DFT results

Crystal & Case & Theory & Remark & Result \\
\hline
glassy InGaZnO4 & O atom (neighbours Ga at 1.84 Å (which has 3 O), Ga at 1.86 Å (4 O), In at 2.18 Å (6 O); 2.9 Å from the defect) at an O vacancy (charge +1; the missing O was bonded to 1 In, 1 Ga and 2 Zn; nearest metals Ga at 1.9 Å, Zn at 2.3 Å, In at 2.4 Å, Zn at 2.4 Å and In at 3.6 Å) & LAK on r2SCAN geometries & a learned potential made the glass; it may ionize in a larger cell; this form is never the stable one in HSE06 & spin-up minus spin-down s-electron count in the atomic PAW sphere 0.005 electrons; l = 1 projected spin population in the atom's PAW augmentation sphere 0.056 electrons \\
α-cristobalite SiO2(101) terminated by 4.9 non-geminal single silanol groups per nm² & reaction O-H* + Mo(NMe2)4 → O-Mo(NMe2)3* + HNMe2 (first ligand exchange), 1.63 nm² cell & RPBE//r2SCAN+rVV10 & not checked against measurements & binding energy before reaction (negative if bound) 0.16 eV; energy of the separated products relative to the separated reactants, at the best site found -0.24 eV \\